DFT results

We ran PET-OMat-S (machine-learned potential) on cubic PbCd₂ (Fm3̄m) (in the Mg₂Pb lattice) (remark: without LO-TO splitting) and found that its highest phonon wavenumber at q = 0 (without LO–TO splitting) is 92 cm⁻¹.
We ran PBEsol+DMFT on orthorhombic Pd₄NiIr (Amm2) and found that its theoretical band gap is 0.00 eV.